Calculated properties

1. RhRuMoW (P4mm), m/n superlattice, m = 1, n = 1: WC calculated Eg 0.00 eV
2. AlRu2Nb (P4/mmm): HSE06 calculated Eg 0.00 eV
3. ordered Zn0.5Cd0.5S (P4/nmm), m/n superlattice, m = 2, n = 2: HSE06 calculated Eg 0.97 eV
4. SnAg2As2 (P-3m1): r2SCAN calculated Eg 0.00 eV
5. Ga3P2As (I-4m2): evGW@r²SCAN calculated Eg 2.11 eV
6. ordered Cs0.5Rb0.5ZnSb0.5P0.5 (P3m1), m/n superlattice, m = 1, n = 1: CAM-B3LYP (remark: doubtful: differences from other cells or methods may come from unequal k-meshes, smearings or other settings) calculated Eg 2.77 eV
7. Al3SbTe2 (I4/mmm): BLYP calculated Eg 0.00 eV
8. HgCu2SbS4 (I-42m): r2SCAN calculated Eg 0.00 eV
9. ZnAsP (R3m): HSE03 calculated Eg 0.00 eV
10. chalcopyrite InAgS2: r2SCAN calculated Eg 0.81 eV [measured: band gap 1.87 eV (chalcopyrite, direct)]
11. Ga2Al2Co2Mn (P4mm), m/n superlattice, m = 1, n = 1: PBEsol calculated Eg 0.00 eV
12. Y2PdAg (Fm-3m): HSE06 calculated Eg 0.00 eV
13. YSi3 (Cmcm): HISS calculated Eg 0.00 eV
14. Y2CSe (R3m): SCAN calculated Eg 0.62 eV
15. WNbS4 (R-3m), m/n superlattice, m = 2, n = 2: GFN1-xTB (tight binding) calculated Eg 0.00 eV
16. ordered RbAlAs0.5P0.5 (P2/c), m/n superlattice, m = 2, n = 2: MS1 calculated Eg 1.02 eV
17. δ′-NbN: r²SCAN-L calculated Eg 0.00 eV [measured: NbN (δ, cubic, Fm-3m): band gap 0 eV (a metal, no gap)]
18. ordered Al0.25In0.25Ga0.5As (Pm), m/n superlattice, m = 1, n = 1: HSE06 calculated Eg 1.05 eV
19. B2 AlIr (Pm-3m): LDA calculated Eg 0.00 eV
20. RhMn3Ti4 (P4/mmm): PBEsol calculated Eg 0.00 eV
21. NdCo2In (Pmma): PBEsol calculated Eg 0.00 eV
22. ScSbIn2O6 (R3), m/n superlattice, m = 2, n = 2: PBEsol calculated Eg 1.40 eV
23. La2MgN2 (I4/mmm): HSEsol calculated Eg 0.00 eV
24. GaY3N (Pm-3m): HSE06 calculated Eg 0.00 eV